Computed values

VAl₅ (101̄0) in P6₃22, No. 182 (12.6 Å thick layer) was studied in DFT (PBEsol), where its E_vac − EF equals 3.95 eV.
Within r2SCAN meta-GGA, ordered CdSn₀.₅Ge₀.₅P₀.₅Sb₁.₅ in P1, No. 1 is found to have a V/N of 30.7 Å3/atom.
NaMg₁₅C₂₄ in Cm, No. 8 was studied in HSE06 hybrid DFT (remark: doubtful: the cells may be in different spin or electronic states, so their differences needn't come from the stated change), where its calculated max. energy gap near EF equals 2.042 eV.
TiPtAu (110) in I4mm, No. 107 (4.7 Å thick layer) was studied in TASK, where its average DOS within approximately ±0.2 eV of the Fermi level equals 0.681 states/eV per atom.
A neutral vacant Co site (Va_Co) in MnCoGe in P31m, No. 157 (cell size N_atoms = 27) was studied in PBEsol+DMFT, where its largest local d moment surviving at long times in the paramagnet equals 3.101 Bohr magnetons and its largest unscreened (instantaneous) d-shell local moment equals 3.343 Bohr magnetons.
Within DFT (PBEsol), Co substituting for Pd (12-fold site) in Pd2Ni in C2/m (1 in 24) is found to have a substitution energy of 0.12 eV.
Within HSE06 hybrid DFT, Ru₄SbAs₃S₄ in P1, No. 1 is found to have a mean nearest-neighbour (NN) distance of antimony for a coordination number of 4 of 2.481 angstrom.
Within DFT (PBEsol), AcLaTl2TeSe3 in Pm is found to have a V/N of 33.2 Å3/atom.
YPt₂Al (112̄0) in R3̄m, No. 166 (4.3 Å thick layer) was studied in HSE06 hybrid DFT (remark: doubtful), where its average DOS within approximately ±0.2 eV of the Fermi level equals 0.217 states/eV per atom.
Within DFT-LDA, the (10-11) surface of Mn2Te3 in P63/mcm (6.1 Å film) is found to have a calculated Eg of 0.00 eV.
Co₂Sn₃ in P6₃/mmc, No. 194 was studied in HISS, where its calculated Eg equals 0.00 eV.
Hf2FeIr2CoGa2 in P-4m2 was studied in OFR2 (remark: doubtful: it includes the strain energy of another functional's geometry), where its E_form equals -0.65 eV/atom.